First-principles data

A surface Ir atom (bonded to 9 Ir, and to P of the adsorbate; 0.1 Å above the adsorbate-free surface's top heavy atom; one of 3 alike) beside reacted PCl3 (split into ClP (on Ir) and 2 × Cl (on Ir)) on bare Ir(111) (coverage 0.98 per nm²) was studied in r2SCAN+rVV10 (remark: other products may be lower), where its min. Ir-Ir bond distance equals 2.62 Å, its longest Ir-Ir bond distance equals 2.85 Å and its distance from surface Ir to the bonded P atom of the adsorbate equals 2.24 Å.